Calculated properties

## HfTe2 (hafnium ditelluride) (space group P63mc, hexagonal), (0001) biaxial strain, ε = +0.8%
r2SCAN+D3(BJ) results
calculated VBM–CBM gap: 0.00 eV